DFT results

We ran r²SCAN+SOC on CaMgPb [Pnma] (r2SCAN structure, axes b < a < c) (remark: its Fermi surface is small, so slight doping could change this greatly) and found that its average carrier speed at the Fermi level is 3.03 ×10⁵ m/s.
When CaSn [Cmcm] (r2SCAN-optimized geometry with lattice parameters c < a < b) is calculated with r2SCAN meta-GGA, the average carrier speed at the Fermi level is 5.47 ×10⁵ m/s.
We ran HSE06 hybrid DFT on MoSi2-type Au2Al (r²SCAN geometry) (remark: the lattice has imaginary phonons at 295 K in one or more functionals) and found that its average carrier speed at the Fermi level is 14.1 ×10⁵ m/s.
When YPdZn [P-62m] (r2SCAN structure) is calculated with DFT (PBEsol), the average carrier speed at the Fermi level is 3.94 ×10⁵ m/s.
We ran DFT (PBEsol) on PbPt2O4 [P-1] (relaxed using the r2SCAN functional, a the shortest axis and c the longest) and found that its average carrier speed at the Fermi level is 3.92 ×10⁵ m/s.
We ran DFT (PBEsol) on pašavaite (Pd3Pb2Te2) (DFT-r2SCAN optimised structure, a0 < c0 < b0) and found that its average carrier speed at the Fermi level is 6.20 ×10⁵ m/s.
When Nb4V2Si5 [Ibam] (r2SCAN-optimized geometry with lattice parameters c < a < b) is calculated with LAK, the average carrier speed at the Fermi level is 2.96 ×10⁵ m/s.
When Ca [Im-3m] (r²SCAN geometry) is calculated with r2SCAN meta-GGA (remark: the lattice has imaginary phonons at 295 K in one or more functionals), the average carrier speed at the Fermi level is 5.24 ×10⁵ m/s.
When YPtSi [Pnma] (r2SCAN-optimized geometry with lattice parameters b < a < c) is calculated with r²SCAN+SOC, the average carrier speed at the Fermi level is 5.32 ×10⁵ m/s.
We ran HSE06 hybrid DFT on Bi2Ir2O7 [Fd-3m] (r²SCAN geometry) and found that its average carrier speed at the Fermi level is 4.37 ×10⁵ m/s.
When Pd5Pb3 [C2/c] (r2SCAN-optimized geometry, lattice parameters a > b > c) is calculated with LAK, the average carrier speed at the Fermi level is 4.47 ×10⁵ m/s.
We ran r2SCAN meta-GGA on LaOs2Si2 [I4/mmm] (r²SCAN geometry) and found that its average carrier speed at the Fermi level is 5.86 ×10⁵ m/s.
When CrB-type SrSi [Cmcm] (r2SCAN-optimized geometry with lattice parameters c < a < b) is calculated with HSE06 hybrid DFT, the average carrier speed at the Fermi level is 5.27 ×10⁵ m/s.
We ran HSE06 hybrid DFT on ZrRuP [Pnma] (r2SCAN structure, axes b < a < c) and found that its average carrier speed at the Fermi level is 3.65 ×10⁵ m/s.
We ran LAK on LaRh3 [R-3m] (r²SCAN geometry) and found that its average carrier speed at the Fermi level is 3.53 ×10⁵ m/s.
We ran LAK on VCoB3 [Cmcm] (r2SCAN-optimized geometry with lattice parameters c < a < b) and found that its average carrier speed at the Fermi level is 3.62 ×10⁵ m/s.